Computed values

1. gaseous TiOCl2, name: dichlorooxotitanium: binary-encounter-Bethe (BEB) theory on Hartree-Fock orbitals with an ωB97M-V threshold (remark: not checked against measurements; Hartree-Fock's electronic state may differ from DFT's) σ_ion (total, electron impact, 100 eV) 9.93 Å², σ_ion (total, electron impact, 200 eV) 8.06 Å², σ_ion (total, electron impact, 500 eV) 4.82 Å², σ_ion (total, electron impact, 1000 eV) 2.95 Å²
2. gaseous CCl4, name: carbon tetrachloride: binary-encounter-Bethe (BEB) theory on Hartree-Fock orbitals with an ωB97M-V threshold (remark: not checked against measurements) σ_ion (total, electron impact, 100 eV) 13.3 Å², σ_ion (total, electron impact, 200 eV) 10.4 Å², σ_ion (total, electron impact, 500 eV) 6.01 Å², σ_ion (total, electron impact, 1000 eV) 3.61 Å²
3. gaseous PtOBr, name: bromooxoplatinum: binary-encounter-Bethe (BEB) theory on Hartree-Fock orbitals with an ωB97M-V threshold (remark: not checked against measurements; its ionization threshold is unsure; Hartree-Fock's electronic state may differ from DFT's; a ground state's spin is unsure; spin-contaminated) σ_ion (total, electron impact, 100 eV) 9.90 Å², σ_ion (total, electron impact, 200 eV) 8.05 Å², σ_ion (total, electron impact, 500 eV) 4.84 Å², σ_ion (total, electron impact, 1000 eV) 2.97 Å²
4. gaseous GaF, name: gallium monofluoride: binary-encounter-Bethe (BEB) theory on Hartree-Fock orbitals with an ωB97M-V threshold (remark: not checked against measurements) σ_ion (total, electron impact, 100 eV) 3.87 Å², σ_ion (total, electron impact, 200 eV) 3.44 Å², σ_ion (total, electron impact, 500 eV) 2.33 Å², σ_ion (total, electron impact, 1000 eV) 1.53 Å²
5. gaseous BCl, name: boron monochloride: binary-encounter-Bethe (BEB) theory on Hartree-Fock orbitals with an ωB97M-V threshold (remark: not checked against measurements) σ_ion (total, electron impact, 100 eV) 4.77 Å², σ_ion (total, electron impact, 200 eV) 3.65 Å², σ_ion (total, electron impact, 500 eV) 2.08 Å², σ_ion (total, electron impact, 1000 eV) 1.25 Å²
6. gaseous AsH2(OH), name: hydroxyarsine: binary-encounter-Bethe (BEB) theory on Hartree-Fock orbitals with an ωB97M-V threshold (remark: not checked against measurements) σ_ion (total, electron impact, 100 eV) 5.89 Å², σ_ion (total, electron impact, 200 eV) 4.65 Å², σ_ion (total, electron impact, 500 eV) 2.72 Å², σ_ion (total, electron impact, 1000 eV) 1.64 Å²
7. gaseous GaH3(CO), name: carbonyltrihydridogallium: binary-encounter-Bethe (BEB) theory on Hartree-Fock orbitals with an ωB97M-V threshold (remark: not checked against measurements) σ_ion (total, electron impact, 100 eV) 6.74 Å², σ_ion (total, electron impact, 200 eV) 5.56 Å², σ_ion (total, electron impact, 500 eV) 3.50 Å², σ_ion (total, electron impact, 1000 eV) 2.22 Å²
8. gaseous HfF4(AsH3), name: (arsine)tetrafluorohafnium: binary-encounter-Bethe (BEB) theory on Hartree-Fock orbitals with an ωB97M-V threshold (remark: not checked against measurements; Hartree-Fock's electronic state may differ from DFT's) σ_ion (total, electron impact, 100 eV) 11.0 Å², σ_ion (total, electron impact, 200 eV) 9.61 Å², σ_ion (total, electron impact, 500 eV) 6.14 Å², σ_ion (total, electron impact, 1000 eV) 3.86 Å²
9. gaseous InCl2(OSiH3), name: dichloro(siloxo)indium: binary-encounter-Bethe (BEB) theory on Hartree-Fock orbitals with an ωB97M-V threshold (remark: not checked against measurements) σ_ion (total, electron impact, 100 eV) 14.3 Å², σ_ion (total, electron impact, 200 eV) 11.5 Å², σ_ion (total, electron impact, 500 eV) 6.90 Å², σ_ion (total, electron impact, 1000 eV) 4.23 Å²
10. gaseous WF5(OtBu), name: (tert-butoxo)pentafluorotungsten: binary-encounter-Bethe (BEB) theory on Hartree-Fock orbitals with an ωB97M-V threshold (remark: not checked against measurements; Hartree-Fock's electronic state may differ from DFT's) σ_ion (total, electron impact, 100 eV) 18.2 Å², σ_ion (total, electron impact, 200 eV) 16.1 Å², σ_ion (total, electron impact, 500 eV) 10.3 Å², σ_ion (total, electron impact, 1000 eV) 6.48 Å²
11. gaseous IF, name: iodine monofluoride: binary-encounter-Bethe (BEB) theory on Hartree-Fock orbitals with an ωB97M-V threshold (remark: not checked against measurements) σ_ion (total, electron impact, 100 eV) 5.56 Å², σ_ion (total, electron impact, 200 eV) 4.38 Å², σ_ion (total, electron impact, 500 eV) 2.58 Å², σ_ion (total, electron impact, 1000 eV) 1.57 Å²
12. gaseous GaCl3(NCMe), name: (acetonitrile)trichlorogallium: binary-encounter-Bethe (BEB) theory on Hartree-Fock orbitals with an ωB97M-V threshold (remark: not checked against measurements) σ_ion (total, electron impact, 100 eV) 17.1 Å², σ_ion (total, electron impact, 200 eV) 13.7 Å², σ_ion (total, electron impact, 500 eV) 8.15 Å², σ_ion (total, electron impact, 1000 eV) 5.01 Å²
13. gaseous GaH3(OH2), name: aquatrihydridogallium: binary-encounter-Bethe (BEB) theory on Hartree-Fock orbitals with an ωB97M-V threshold (remark: not checked against measurements) σ_ion (total, electron impact, 100 eV) 6.58 Å², σ_ion (total, electron impact, 200 eV) 5.37 Å², σ_ion (total, electron impact, 500 eV) 3.36 Å², σ_ion (total, electron impact, 1000 eV) 2.13 Å²
14. gaseous SbCl3(OH2), name: aquatrichloroantimony: binary-encounter-Bethe (BEB) theory on Hartree-Fock orbitals with an ωB97M-V threshold (remark: not checked against measurements) σ_ion (total, electron impact, 100 eV) 14.6 Å², σ_ion (total, electron impact, 200 eV) 11.4 Å², σ_ion (total, electron impact, 500 eV) 6.56 Å², σ_ion (total, electron impact, 1000 eV) 3.94 Å²
15. gaseous BrNO, name: nitrosyl bromide: binary-encounter-Bethe (BEB) theory on Hartree-Fock orbitals with an ωB97M-V threshold (remark: not checked against measurements) σ_ion (total, electron impact, 100 eV) 6.58 Å², σ_ion (total, electron impact, 200 eV) 5.25 Å², σ_ion (total, electron impact, 500 eV) 3.11 Å², σ_ion (total, electron impact, 1000 eV) 1.89 Å²
16. gaseous HfCl4(NMe3), name: tetrachloro(trimethylamine)hafnium: binary-encounter-Bethe (BEB) theory on Hartree-Fock orbitals with an ωB97M-V threshold (remark: not checked against measurements; Hartree-Fock's electronic state may differ from DFT's) σ_ion (total, electron impact, 100 eV) 24.7 Å², σ_ion (total, electron impact, 200 eV) 19.5 Å², σ_ion (total, electron impact, 500 eV) 11.4 Å², σ_ion (total, electron impact, 1000 eV) 6.88 Å²